Computed values

[r2SCAN] Sr6Cu2Sn7 in C2/m: enthalpy of formation = -0.62 eV/atom
[r2SCAN] RuSbPo in P2_1/c: V_zz at the Ru nucleus = -6.15 ×10²¹ V/m², asymmetry parameter η of the Ru EFG tensor = 0.37, magnitude of e²qQ/h at the Ru site = 68.4 MHz, highest pure quadrupole resonance frequency of ruthenium = 20.0 MHz, V_zz at the Sb nucleus = 29.9 ×10²¹ V/m², asymmetry parameter η of the Sb EFG tensor = 0.34
[HSE06] YNbNi2Sn2 in Pmn2_1: calculated direct band gap = 0.62 eV, calculated band gap including spin-orbit coupling = 0.49 eV, calculated smallest same-k valence-to-conduction gap with SOC = 0.62 eV
[r2SCAN+U] Sr3CoScO6 in R-3c: G-modulus = 79.8 GPa, Young's modulus E = 199 GPa, ν = 0.25, mass per unit volume = 5.36 g/cm3, bulk modulus (K) = 130 GPa, elastic anisotropy (universal index) = 0.26
[r2SCAN] Ca2Pd2Au5In in P4/mbm: indium 5p occupation number per atom = 2.6, occupied In 5p band center relative to the Fermi level = -3.22 eV
[r2SCAN] ScNiIr2 in P4/mmm: d_NN(Ni–Ir) = 2.71 angstrom, d_NN(Sc–Ir) = 2.71 angstrom
[r2SCAN + SOC] Sr2CaAs2 in Ibam: r2SCAN band gap with spin-orbit coupling = 1.49 eV
[HSE06] potassium metaphosphate in Pnma: calculated direct band gap = 6.80 eV, calculated band gap including spin-orbit coupling = 6.80 eV
[r2SCAN] AgAuF6 in P312: electron effective mass in the ab plane = 1.5 m₀, electron effective mass m_e* along the c direction = 1.8 m₀
[r2SCAN] YAgOSe in P4/nmm: band gap pressure coefficient = 33.6 meV/GPa, calculated dE_g/d ln V = -2.75 eV, calculated change in the smallest direct energy gap per unit volumetric strain = -2.75 eV, bulk modulus (K) = 81.9 GPa
[HSE06] RbAgPtCl6 in P312: calculated E_gap = 2.67 eV
[r2SCAN+rVV10] Au2SiTe4 in I-42m: gold 5d occupation number per atom = 9.7, occupied Au 5d band center relative to the Fermi level = -4.36 eV, silicon 3p occupation number per atom = 2.5, tellurium 5s occupation number per atom = 1.8, occupied Te 5s band center relative to the Fermi level = -11.48 eV, tellurium 5p occupation number per atom = 4.3
[GW (G0W0 from r2SCAN)] Ba2LuBiO6 in R-3: calculated direct band gap = 3.90 eV, quasiparticle weight at the valence band maximum = 0.75, quasi-particle pole strength at the conduction band bottom = 0.80, calculated band gap including spin-orbit coupling = 3.52 eV, calculated smallest same-k valence-to-conduction gap with SOC = 3.79 eV
[r2SCAN] Ca3SnN in Pm-3m: ε′(633 nm) = 2.5, absorptive part ε_2 of the complex permittivity for 633 nm light = 1.3
[r2SCAN+rVV10] TlLaSeS in R3m: d_NN(La–S) = 2.88 angstrom, d_NN(La–Se) = 3.03 angstrom, d_NN(Tl–Se) = 3.26 angstrom
[HSE06] Tl2ZnBr8 in C2/m: calculated E_gap = 2.27 eV